Simulation summary

1. ordered Ga0.8Al0.2As0.8Sb0.2 [R3m], (11-20) surface plane, t_film = 6.1 Å: optPBE-vdW electron affinity 4.9 eV
2. NbSe2Cl2 [P-1], sheet, 1 layer: HSE12s electron affinity 3.9 eV
3. CoAlCl6 [C2], isolated sheet, 2-layer slab: HLE17 electron affinity 7.4 eV
4. ReSeTe [P-1], isolated sheet, 1 monolayer: HSE06+D3 electron affinity 3.6 eV
5. orthorhombic lithium thioindate, (100) surface plane, t_film = 13.8 Å: r2SCAN+D3(BJ)-ATM electron affinity 4.0 eV
6. ordered In0.5Ga0.5Te [I4/mcm], (101) surface plane, t_film = 7.8 Å: PBEsol electron affinity 4.0 eV
7. gadolinium oxide (Gd2O3), (0001)-oriented slab, roughly 12 Å in thickness, outermost O sites occupied by Se: HSEsol electron affinity 5.3 eV
8. germanium phosphide (GeP) [R3m], isolated sheet, 4-layer slab: r2SCAN+D3(BJ) (remark: doubtful) electron affinity 4.6 eV